AgCu2PS4 (space group Pmn21), (110) surface | r2SCAN meta-GGA | surface energy σ: 0.2 J/m^2
Bi2CaSe4 (space group R-3m) | Boltzmann equation in r²SCAN+rVV10 | fraction of the phonon thermal conductivity carried by interband tunneling at 300 K (r2SCAN BTE): 5.99 % | κL,max/κL,min (r2SCAN+vdW, 300 K): 3.44 | lattice thermal conductivity along the least conductive direction at 300 K (dispersion-corrected r2SCAN): 0.92 W/(m·K) | r2SCAN+vdW average phonon linewidth-to-frequency ratio at 300 K: 2.3 % | directionally averaged lattice thermal conductivity κL at 300 K from the r2SCAN phonon BTE: 2.41 W/(m·K)